Ga3InSSe3, iron substituting for gallium (Fe_Ga) (next to 1 In, 1 S and 2 Se) in a sheet, 1 in 12 | DFT (PBEsol) | E_vac − E_CBM: 4.85 eV
Sr2YSbO6 in R-3, (11-20) surface, 5.9 Å film | vdW-DF2 | E_vac − E_CBM: 2.97 eV
BiSbSeTe2 in #8, isolated sheet, 1 layer | HSE06+D3(BJ) | E_vac − E_CBM: 4.31 eV
MgPb2S3(100) surface in #71, 7.9 Å film | DFT-LDA | E_vac − E_CBM: 3.37 eV